First-principles data

MnRh3 (space group Cmmm) / r2SCAN meta-GGA / net spin moment 0.00 μB/atom
K2PaNpSe4 (space group P2/m) / r2SCAN+rVV10 / net spin moment 0.75 μB/atom
Rb2Cu2Si8O19 (space group P21/m) / r2SCAN+U / net spin moment 0.00 μB/atom
Gd8 O8 Sn3 (space group C2/m) / r2SCAN meta-GGA / net spin moment 0.00 μB/atom
Mn3 Zr2 (space group Fdd2) / r2SCAN meta-GGA / net spin moment 1.63 μB/atom
Co2 K1 Rb1 Se4 (space group C2) / r2SCAN+rVV10 / net spin moment 0.00 μB/atom
In1 Ni2 U2 (space group P4/mbm) / r2SCAN meta-GGA / net spin moment 0.00 μB/atom
B1 CeP / r2SCAN+rVV10 / net spin moment 0.44 μB/atom
Fe1 Pt2 (space group P6_3/mmc) / r2SCAN meta-GGA / net spin moment 1.37 μB/atom
N1 P2 S1 Sr6 (space group P2_1/c) / r2SCAN+rVV10 / net spin moment 0.10 μB/atom
Ni1 Te8 Ti4 (space group C2/m) / r2SCAN+rVV10 / net spin moment 0.00 μB/atom
Ac2 Ce1 Li1 S5 (space group Cmc2_1) / r2SCAN meta-GGA / net spin moment 0.00 μB/atom
Ba3CaRuO6 (space group R-3c) / r2SCAN meta-GGA / net spin moment 0.00 μB/atom
Cr1 Cs3 S4 (space group Cm) / r2SCAN+rVV10 / net spin moment 0.00 μB/atom
HfZr3C2 (space group P-3m1) / r2SCAN meta-GGA / net spin moment 0.00 μB/atom
Ba4TiRu3O12 (space group R-3m) / r2SCAN meta-GGA / net spin moment 0.00 μB/atom